Computed values

Q: What does PBEsol give for TiGe$_{2}$ [Immm, orthorhombic]?
A: The formation energy per atom is -0.37 eV atom⁻¹.

Q: What does PBEsol give for NbC [P6$_{3}$/mmc, hexagonal]?
A: The formation energy per atom is -0.44 eV atom⁻¹.
In the lab, NbC (Fm-3m) shows a formation enthalpy of -138.9 kJ/mol (298 K).

Q: What does r2SCAN give for Mn$_{6}$AlGaC$_{2}$ [P4/mmm, tetragonal] (remark: doubtful: it includes the strain energy of another functional's geometry)?
A: The formation energy per atom is -0.12 eV atom⁻¹.

Q: What does PBEsol give for ordered Cd$_{0.5}$Zn$_{0.5}$Se [P-4m2, tetragonal]?
A: The formation energy per atom is -0.60 eV atom⁻¹.

Task: estimate the PBE result for Pt4Bi7Sb [R3].
Answer: formation energy per atom -0.26 eV atom⁻¹

Task: estimate the PBEsol result for MoSi3C4 [P3m1].
Answer: formation energy per atom 0.04 eV atom⁻¹

Task: estimate the MACE-MPA-0 (machine-learned potential) result for Ta$_{2}$HfNbCo$_{6}$Ge$_{2}$ [P3m1, trigonal].
Answer: formation energy per atom -0.37 eV atom⁻¹

Task: estimate the MACE-MPA-0 (machine-learned potential) result for RuCo$_{2}$PdSi$_{8}$ [P2/m, monoclinic].
Answer: formation energy per atom -0.37 eV atom⁻¹

Q: What does MACE-MPA-0 (machine-learned potential) give for Cu2GaAlO4 [P2/m]?
A: The formation energy per atom is -1.82 eV atom⁻¹.

Q: What does SevenNet-l3i5 (machine-learned potential) give for Ge$_{2}$Ga$_{2}$S$_{5}$ [P-3m1, trigonal] (remark: doubtful: it includes the strain energy of another functional's geometry)?
A: The formation energy per atom is -0.35 eV atom⁻¹.

Task: estimate the PBEsol result for Sr₂HfRuO₆ [P4/mmm, No. 123] (remark: doubtful: it includes the strain energy of another functional's geometry).
Answer: formation energy per atom -2.67 eV atom⁻¹

Task: estimate the PBEsol result for ZrSi$_{3}$O$_{8}$ [P-4m2, tetragonal].
Answer: formation energy per atom -2.90 eV atom⁻¹

Q: What does PBE+U give for K$_{2}$CrF$_{5}$ [C2/m, monoclinic]?
A: The formation energy per atom is -3.13 eV atom⁻¹.

Q: What does PET-OMat-S (machine-learned potential) give for GaTaSe$_{4}$ [Cmmm, orthorhombic]?
A: The formation energy per atom is -0.46 eV atom⁻¹.

Q: What does r2SCAN give for V$_{2}$TaNbSe$_{8}$ [C2/m, monoclinic] (remark: doubtful: it includes the strain energy of another functional's geometry)?
A: The formation energy per atom is -0.68 eV atom⁻¹.

Task: estimate the LAK result for SrCd2S3 [Cmmm] (remark: doubtful: it includes the strain energy of another functional's geometry).
Answer: formation energy per atom -1.10 eV atom⁻¹